Computed values

Crystal  Symmetry  Theory  Result
C6H3KN8O9  P-1  r2SCAN+rVV10  shortest O–H distance 0.97 Å; shortest N–H distance 1.05 Å; shortest O–N distance 1.22 Å; shortest C–N distance 1.32 Å; N–N nearest-neighbor distance 1.33 Å; C–C nearest-neighbor distance 1.39 Å
Ba2Au4InGa3  P-4m2  r²SCAN  shortest Au–Ga distance 2.61 Å; shortest Au–In distance 2.78 Å; shortest Ba–Au distance 3.50 Å
MnAgGa2  P4/mmm  r²SCAN  shortest Mn–Ga distance 2.67 Å; Ag–Ag nearest-neighbor distance 2.82 Å
Ti2Br3Cl3  Pm  r2SCAN+U+rVV10  shortest Ti–Cl distance 2.43 Å; shortest Ti–Br distance 2.58 Å
TlAg2IF2  P21/m  r²SCAN  shortest Ag–F distance 2.38 Å; shortest Tl–F distance 2.43 Å; shortest Ag–I distance 2.89 Å
NiMnTe3  R-3  r²SCAN  shortest Ni–Te distance 2.62 Å; shortest Mn–Te distance 2.74 Å
CeIrSi  P213  r²SCAN  shortest Ir–Si distance 2.33 Å; shortest Ce–Ir distance 3.07 Å
SrBO2(OH)  P21/c  r²SCAN  shortest H–O distance 1.02 Å; shortest B–O distance 1.35 Å; shortest Sr–O distance 2.48 Å